Calculated properties

With r2SCAN+rVV10, we obtain for NbSe5 (P-1) a net magnetic moment of 0.00 μB per atom.
Calculations on triclinic ordered YW0.0625Mo0.9375O3 (P-1) with r2SCAN+U yield a formation energy of -2.95 eV per atom.
Calculations on Tl2PbZrSe4 (C2/c) with r2SCAN+rVV10 yield a shear modulus of 24 GPa and a Young's modulus of 60 GPa.
Calculations on F in an interstitial position in tetragonal Ti2WPd (P4/mmm) with r2SCAN meta-GGA yield a binding energy of one added F atom of 1.86 eV, a volume that one added F atom takes up of 14.3 Å³ and a change of the cell's net moment with one F atom added of 0.00 μB.
With r2SCAN+rVV10, we obtain for rhombohedral ordered NdTe0.5Se0.5 (R3m) a formation energy of -1.93 eV per atom.
With r2SCAN+rVV10, we obtain for monoclinic Al4(P2S6)3 (C2) a theoretical band gap of 2.55 eV.
With r2SCAN meta-GGA, we obtain for the (010) surface plane of orthorhombic Cs2LiAsO4 (Cmc2_1) a surface energy of 0.16 J/m².
Calculations on hexagonal Ba3Ir(CN)3 (P6_3/m) with r2SCAN meta-GGA yield a density of 5.26 g/cm³, an energy above competing phases of -127 meV/atom and a cohesive energy of 5.83 eV/atom.
Calculations on triclinic La36W5AsO72 (P-1) with r2SCAN meta-GGA yield a density of 6.51 g/cm³, an energy above competing phases of 20 meV/atom and a cohesive energy of 6.86 eV/atom.
With r2SCAN+rVV10, we obtain for the (20-1) surface plane of monoclinic Hf2TiSe4 (C2/m) a work function of 3.88 eV.
Calculations on orthorhombic Sn8Ge7VF48 (Fmmm) with r2SCAN0 (remark: the magnetic order is undecided) yield a largest atomic moment of 0.77 μB and a magnetisation of 0.01 T.
With r2SCAN meta-GGA, we obtain for Ni2V4O9 (Cc) a volume of 9.7 Å³ per atom.
Calculations on rhombohedral ordered Hg0.5Zn0.5O (R-3m) with r2SCANh yield a theoretical band gap of 2.01 eV.
With r2SCAN meta-GGA, we obtain for the (331) surface plane of cubic LiMg2Ga (Fm-3m) a work function of 3.40 eV.
With r2SCAN+U (on a learned potential's structures, which DFT didn't relax again where its forces were small, with any size correction from that potential's own relaxations), we obtain for NiSnO3 (R-3) a migration barrier for interstitial Cu along the easiest path of 1.691 eV.
With r2SCAN meta-GGA, we obtain for tetragonal UCo2Ge2 (I4/mmm) a net magnetic moment of 0.06 μB per atom.